{"formula": "trigonal Hf2ZrSe4Te2", "sg": "#156", "xc": "r²SCAN+D3(BJ)", "a-axis lattice constant [Å]": 3.815, "unit-cell parameter c [Å]": 19.20, "mass per unit volume [g/cm3]": 6.991, "avg. NN distance rNN [Å]": 2.742, "min. Te–1NN distance [Å]": 2.852, "longest Te–neighbour distance in the first coordination sphere [Å]": 2.853}